r2SCAN meta-GGA gives tetragonal O6PdSb2 (P42/mnm) (T = 300 K) a frequency below which phonons contribute 50% of κL in 100 nm grains of 114 cm^-1 and a frequency below which phonons contribute 90% of κL in 100 nm grains of 211 cm^-1.
r2SCAN meta-GGA predicts that InGeF7 (P21) (at 300 K) has a frequency below which phonons contribute 50% of κL in 100 nm grains of 67 cm^-1 and a frequency below which phonons contribute 90% of κL in 100 nm grains of 457 cm^-1.
r2SCAN meta-GGA predicts that CaBe2P2 (P-3m1) (at 600 K) has a frequency below which phonons contribute 50% of κL in 100 nm grains of 164 cm^-1 and a frequency below which phonons contribute 90% of κL in 100 nm grains of 276 cm^-1.
r2SCAN meta-GGA predicts that triclinic ordered CaZr0.5Ti0.5SiO5 (P-1) (T = 600 K) has a frequency below which phonons contribute 50% of κL in 100 nm grains of 140 cm^-1 and a frequency below which phonons contribute 90% of κL in 100 nm grains of 662 cm^-1.
r2SCAN+rVV10 predicts that monoclinic As3Ge2Sn (C2/m) (T = 300 K) has a frequency below which phonons contribute 50% of κL in 100 nm grains of 59 cm^-1 and a frequency below which phonons contribute 90% of κL in 100 nm grains of 105 cm^-1.
r2SCAN+rVV10 gives CsSmSiS4 (P212121) (at 600 K) a frequency below which phonons contribute 50% of κL in 100 nm grains of 40 cm^-1 and a frequency below which phonons contribute 90% of κL in 100 nm grains of 170 cm^-1.
r2SCAN meta-GGA predicts that hexagonal FLaTe (P63/mmc) (T = 600 K) has a frequency below which phonons contribute 50% of κL in 100 nm grains of 69 cm^-1 and a frequency below which phonons contribute 90% of κL in 100 nm grains of 119 cm^-1.
r2SCAN meta-GGA predicts that orthorhombic Cs2Ni3S4 (Fmmm) (T = 600 K) has a frequency below which phonons contribute 50% of κL in 100 nm grains of 104 cm^-1 and a frequency below which phonons contribute 90% of κL in 100 nm grains of 182 cm^-1.
r2SCAN meta-GGA gives alpha-Sr2V2O7 (P-1) (at 300 K) a frequency below which phonons contribute 50% of κL in 100 nm grains of 53 cm^-1 and a frequency below which phonons contribute 90% of κL in 100 nm grains of 170 cm^-1.
r2SCAN meta-GGA predicts that orthorhombic S2Sc2Se (Immm) (T = 600 K) has a frequency below which phonons contribute 50% of κL in 100 nm grains of 99 cm^-1 and a frequency below which phonons contribute 90% of κL in 100 nm grains of 213 cm^-1.
r2SCAN+rVV10 gives monoclinic AgAs2CuK4 (C2/m) (T = 300 K) a frequency below which phonons contribute 50% of κL in 100 nm grains of 42 cm^-1 and a frequency below which phonons contribute 90% of κL in 100 nm grains of 111 cm^-1.
r2SCAN+rVV10 predicts that BaSrTeSe (R3m) (at 300 K) has a frequency below which phonons contribute 50% of κL in 100 nm grains of 58 cm^-1 and a frequency below which phonons contribute 90% of κL in 100 nm grains of 101 cm^-1.
r2SCAN meta-GGA predicts that monoclinic AgO6TeTi (C2/c) (T = 600 K) has a frequency below which phonons contribute 50% of κL in 100 nm grains of 70 cm^-1 and a frequency below which phonons contribute 90% of κL in 100 nm grains of 209 cm^-1.
r2SCAN+U gives monoclinic MoO4Zr (C2/m) (T = 300 K) a frequency below which phonons contribute 50% of κL in 100 nm grains of 126 cm^-1 and a frequency below which phonons contribute 90% of κL in 100 nm grains of 284 cm^-1.
r2SCAN meta-GGA predicts that orthorhombic lithium dihydrogen arsenate (Pna21) (T = 300 K) has a frequency below which phonons contribute 50% of κL in 100 nm grains of 43 cm^-1 and a frequency below which phonons contribute 90% of κL in 100 nm grains of 296 cm^-1.
r2SCAN meta-GGA gives cubic Mg6O8Zr (Fm-3m) (T = 300 K) a frequency below which phonons contribute 50% of κL in 100 nm grains of 115 cm^-1 and a frequency below which phonons contribute 90% of κL in 100 nm grains of 285 cm^-1.